Simulation summary

r2SCAN+rVV10 run on a single Mo adatom on Cu(100) with a quarter monolayer of C (remark: this method missed its lab check on metal adatoms; the added element's arrangement is assumed; one such structure, met by chance) finished: adsorption energy from the free atom, once it has entered or rearranged the surface = -4.413 eV